Q: What does PET-MAD-S 1.6 (machine-learned potential) give for In1 Ti5 in Cmmm, no. 65?
A: The formation energy is -0.1 eV/atom.

Q: What does PET-OMAD-S (machine-learned potential) give for ordered Mg0.5Zn0.5S0.25Se0.75 in R3m, no. 160?
A: The formation energy is -1.0 eV/atom.

Task: estimate the SevenNet-l3i5 (machine-learned potential) result for BaAl2Zr2O8 in P-3.
Answer: formation energy -3.1 eV/atom

Q: What does DFT-HSE06 give for N1 Ta8 in P42/mnm, no. 136?
A: The formation energy is -0.4 eV/atom.